DFT results

* InGaZnO4 (indium gallium zinc oxide) in P2/m, #10, point defect Ga_i, Ga and Zn ordered in rows, charge +2, spin 1/2, about Cs symmetry, nucleus: O with 1 Ga at 1.91 Å, 1 Zn at 2.08 Å and 2 In at 2.22 Å, 2.96 Å from the atom with the most spin, mean of 2 alike: r²SCAN on HSE06 geometries (remark: this charge is never the stable one; in a test radical the isotropic part was over 25% off the all-electron value) isotropic ¹⁷O hyperfine coupling a -84.6 MHz, axial ¹⁷O hyperfine coupling b (A∥ = a + 2b) -11.6 MHz
* tetragonal SrTiO3 in I4/mcm, vacancy of Ti, charge -1, spin 1/2, about C1 symmetry, nucleus: O with 1 Ti at 1.76 Å and 4 Sr at 2.58 to 2.71 Å, 3.47 Å from the atom with the most spin: PBEsol on HSE06 geometries (remark: this charge is never the stable one; the state is in doubt; some of the distortion may be the host's own) isotropic ¹⁷O hyperfine coupling a -5.57 MHz, axial ¹⁷O hyperfine coupling b (A∥ = a + 2b) -2.91 MHz, quadrupole coupling eQVzz/h of ¹⁷O 2.18 MHz, net spin on the atom (in its Voronoi cell) 0.018 electrons
* HfO2 in Pca21, vacancy of O next to a vacancy of O, charge +1, spin 1/2, on the O site with 3 Hf at a mean 2.10 Å and the O site with 4 Hf at a mean 2.18 Å, about C1 symmetry, nucleus: O with 4 Hf at 2.12 to 2.29 Å, 2.12 Å from the atom with the most spin: PBEsol on HSE06 geometries (remark: the electron may be partly the host's own) isotropic ¹⁷O hyperfine coupling a -9.22 MHz, axial ¹⁷O hyperfine coupling b (A∥ = a + 2b) -1.71 MHz, quadrupole coupling eQVzz/h of ¹⁷O -1.14 MHz, net spin on the atom (in its Voronoi cell) 0.012 electrons
* alpha-Al2O3 in R-3c, F on O's site, charge 0, spin 1/2, about C2 symmetry, nucleus: O with 4 Al at 1.82 to 2.03 Å, 1.99 Å from the atom with the most spin, mean of 2 alike: PBEsol on HSE06 geometries (remark: this charge is never the stable one) isotropic ¹⁷O hyperfine coupling a -143 MHz, axial ¹⁷O hyperfine coupling b (A∥ = a + 2b) -8.00 MHz, quadrupole coupling eQVzz/h of ¹⁷O 2.16 MHz, net spin on the atom (in its Voronoi cell) 0.077 electrons
* alpha-quartz SiO2 in P3221, #154, F_O-F_O complex, charge +1, spin 1/2, about C1 symmetry, nucleus: O with 2 Si at 1.59 to 1.63 Å, 1.59 Å from the atom with the most spin, the higher in isotropic coupling's size of 2 such: DD-PBE0 on HSE06 geometries (remark: this charge is never the stable one) isotropic ¹⁷O hyperfine coupling a -51.4 MHz, axial ¹⁷O hyperfine coupling b (A∥ = a + 2b) -13.7 MHz, quadrupole coupling eQVzz/h of ¹⁷O -5.10 MHz, net spin on the atom (in its Voronoi cell) 0.081 electrons
* HfSiO4 in I41/amd, #141, point defect Va_O, charge -3, spin 1/2, about Cs symmetry, nucleus: O with 1 Si at 1.62 Å and 2 Hf at 2.16 to 2.17 Å, 3.69 Å from the atom with the most spin, mean of 2 alike: DD-PBE0 on HSE06 geometries (remark: the state is in doubt) isotropic ¹⁷O hyperfine coupling a -18.1 MHz, axial ¹⁷O hyperfine coupling b (A∥ = a + 2b) -2.57 MHz, quadrupole coupling eQVzz/h of ¹⁷O -2.75 MHz, net spin on the atom (in its Voronoi cell) 0.041 electrons
* ZnO (zinc oxide), H_i-Va_Zn complex, charge +1, spin 1, about Cs symmetry, nucleus: O with 4 Zn at 1.95 to 1.98 Å, 3.04 Å from the atom with the most spin, mean of 2 alike: r²SCAN on HSE06 geometries (remark: in a test radical the isotropic part was over 25% off the all-electron value) isotropic ¹⁷O hyperfine coupling a -2.09 MHz, axial ¹⁷O hyperfine coupling b (A∥ = a + 2b) -3.24 MHz
* cubic Y2O3 in Ia-3, N on O's site, charge 0, spin 1/2, about C1 symmetry, nucleus: O with 4 Y at 2.26 to 2.32 Å, 2.94 Å from the atom with the most spin: DD-PBE0 on HSE06 geometries isotropic ¹⁷O hyperfine coupling a -3.84 MHz, axial ¹⁷O hyperfine coupling b (A∥ = a + 2b) -3.26 MHz, quadrupole coupling eQVzz/h of ¹⁷O -0.89 MHz, net spin on the atom (in its Voronoi cell) 0.018 electrons
* bixbyite In2O3 in Ia-3, vacancy of In, charge +1, spin 1, on the In site with 6 O at a mean 2.19 Å, about C1 symmetry, nucleus: O with 3 In at 2.07 to 2.13 Å, 2.98 Å from the atom with the most spin: HSE06 (remark: a lower, rearranged state exists; the state is in doubt) isotropic ¹⁷O hyperfine coupling a -2.96 MHz, axial ¹⁷O hyperfine coupling b (A∥ = a + 2b) -2.69 MHz, quadrupole coupling eQVzz/h of ¹⁷O 5.57 MHz, field-gradient asymmetry η 0.29, net spin on the atom (in its Voronoi cell) 0.034 electrons, net s spin on the atom (in its PAW sphere) 0.001 electrons
* monoclinic ZrO2 in P21/c, C on O's site next to a vacancy of O, charge +1, spin 1/2, on the O site with 4 Zr at a mean 2.21 Å and the O site with 3 Zr at a mean 2.09 Å, about C1 symmetry, nucleus: O with 4 Zr at 2.14 to 2.34 Å, 2.67 Å from the atom with the most spin: PBEsol on HSE06 geometries (remark: this charge is never the stable one) isotropic ¹⁷O hyperfine coupling a -22.7 MHz, axial ¹⁷O hyperfine coupling b (A∥ = a + 2b) -11.3 MHz, quadrupole coupling eQVzz/h of ¹⁷O -1.02 MHz, net spin on the atom (in its Voronoi cell) 0.075 electrons
* HfZrO4 in Pc, Cu on Hf's site, polar orthorhombic phase, Hf and Zr in alternate (001) planes, charge -1, spin 1, about C1 symmetry, nucleus: O with 1 Cu at 1.93 Å and 2 Zr at 2.04 to 2.16 Å, 1.93 Å from the atom with the most spin: r²SCAN on HSE06 geometries (remark: in a test radical the isotropic part was over 25% off the all-electron value) isotropic ¹⁷O hyperfine coupling a -33.4 MHz, axial ¹⁷O hyperfine coupling b (A∥ = a + 2b) -20.6 MHz
* MgO (magnesium oxide), point defect N_O, charge +1, spin 1, about D3d symmetry, nucleus: O with 6 Mg at 2.08 to 2.11 Å, 2.98 Å from the atom with the most spin, mean of 6 alike: r²SCAN on HSE06 geometries (remark: in a test radical the isotropic part was over 25% off the all-electron value) isotropic ¹⁷O hyperfine coupling a -0.08 MHz, axial ¹⁷O hyperfine coupling b (A∥ = a + 2b) -1.56 MHz
* rutile (TiO2), point defect Cu_Ti, charge 0, spin 3/2, about C1 symmetry, nucleus: O with 2 Ti at 1.87 to 1.98 Å and 1 Cu at 1.97 Å, 1.97 Å from the atom with the most spin, mean of 2 alike: PBEsol on HSE06 geometries (remark: a lower, rearranged state exists) isotropic ¹⁷O hyperfine coupling a -19.6 MHz, axial ¹⁷O hyperfine coupling b (A∥ = a + 2b) -6.07 MHz, quadrupole coupling eQVzz/h of ¹⁷O -4.03 MHz, net spin on the atom (in its Voronoi cell) 0.132 electrons
* beta-Ga2O3 in C2/m, #12, O_i-O_i complex, charge +1, spin 1/2, about C1 symmetry, nucleus: O with 3 Ga at 1.84 to 1.94 Å, 2.69 Å from the atom with the most spin: DD-PBE0 on HSE06 geometries (remark: this charge is never the stable one) isotropic ¹⁷O hyperfine coupling a -2.79 MHz, axial ¹⁷O hyperfine coupling b (A∥ = a + 2b) -2.77 MHz, quadrupole coupling eQVzz/h of ¹⁷O 6.22 MHz, net spin on the atom (in its Voronoi cell) 0.013 electrons
* tetragonal GeO2, H_i-Va_Ge complex, charge -2, spin 1/2, about Cs symmetry, nucleus: O with 2 Ge at 1.78 Å, 2.79 Å from the atom with the most spin, mean of 2 alike: HSE06 isotropic ¹⁷O hyperfine coupling a -6.12 MHz, axial ¹⁷O hyperfine coupling b (A∥ = a + 2b) -3.06 MHz, net spin on the atom (in its Voronoi cell) 0.016 electrons, net s spin on the atom (in its PAW sphere) 0.001 electrons, net p spin on the atom (in its PAW sphere) 0.014 electrons